Relaxed structures from a DFT study of a free-standing 1.16 nm diameter [2-1-10] nanowire of Ti (P63/mmc); 18 atoms per repeat

They can include metastable forms, forms that only their symmetry keeps from distorting, and reference structures, such as a clean host or a free molecule. Many lattices were held, and may come from another functional.

A wire (18 Ti atoms), relaxed in PBEsol:
18
Lattice="2.9357 0 0 0 22.1 0 0 -11.05 19.1392" pbc="T F F"
Ti 1.996 4.989 5.08
Ti 0.516 7.233 5.127
Ti 1.991 2.325 6.273
Ti 0.545 9.128 7.232
Ti 0.518 4.347 7.266
Ti 1.969 6.795 7.354
Ti 0.524 1.291 8.214
Ti 1.987 3.206 9.574
Ti 0.517 5.54 9.568
Ti 0.16 8.124 9.564
Ti 1.681 10.27 9.559
Ti 0.524 1.297 10.944
Ti 1.969 6.805 11.78
Ti 0.518 4.358 11.878
Ti 0.545 9.141 11.891
Ti 1.991 2.34 12.88
Ti 0.516 7.254 14.004
Ti 1.996 5.009 14.061

A wire (18 Ti atoms), relaxed in PBEsol:
18
Lattice="2.9357 0 0 0 22.1 0 0 -11.05 19.1392" pbc="T F F"
Ti 1.468 5.01 5.028
Ti 0 7.283 5.123
Ti 0 2.621 5.225
Ti 0 4.441 7.237
Ti 1.468 1.956 7.296
Ti 1.468 6.849 7.311
Ti 0 9.145 7.304
Ti 0 2.665 9.57
Ti 1.468 4.989 9.569
Ti 0 7.448 9.57
Ti 1.468 9.74 9.569
Ti 1.468 1.957 11.844
Ti 1.468 6.849 11.828
Ti 0 9.145 11.835
Ti 0 4.44 11.902
Ti 0 2.621 13.914
Ti 0 7.283 14.016
Ti 1.468 5.01 14.112

A wire (18 Ti atoms), relaxed in r2SCAN:
18
Lattice="2.9357 0 0 0 22.1 0 0 -11.05 19.1392" pbc="T F F"
Ti 1.971 5.006 5.046
Ti 0.5 7.279 5.067
Ti 1.969 2.277 6.314
Ti 0.509 9.228 7.2
Ti 0.5 4.362 7.269
Ti 1.958 6.853 7.341
Ti 0.502 1.118 8.222
Ti 1.968 3.126 9.573
Ti 0.499 5.517 9.571
Ti 0.347 8.153 9.569
Ti 1.838 10.349 9.572
Ti 0.502 1.115 10.918
Ti 1.956 6.868 11.799
Ti 0.499 4.37 11.871
Ti 0.507 9.244 11.937
Ti 1.968 2.281 12.82
Ti 1.971 5.016 14.092
Ti 0.499 7.287 14.07

A wire (18 Ti atoms, net moment 5.3 μB), relaxed in r2SCAN:
18
Lattice="2.9357 0 0 0 22.1 0 0 -11.05 19.1392" pbc="T F F"
Ti 1.872 4.914 5.046
Ti 0.406 7.405 5.169
Ti 1.961 2.263 5.96
Ti 0.879 9.24 7.132
Ti 0.464 4.15 7.277
Ti 1.981 6.667 7.326
Ti 0.508 1.328 8.17
Ti 0.082 8.25 9.519
Ti 1.967 3.159 9.645
Ti 0.525 5.607 9.581
Ti 1.69 10.468 9.587
Ti 0.504 1.219 10.997
Ti 1.987 6.736 11.819
Ti 0.498 4.258 11.904
Ti 0.725 9.217 12
Ti 1.973 2.246 13.015
Ti 0.482 7.385 14.009
Ti 1.958 4.937 14.098
